## SnS2, 2D sheet
HSE06 hybrid DFT results
ionization energy: 7.35 eV

## W3Se5S, 2D sheet
SCAN results
remark: doubtful
ionization energy: 5.49 eV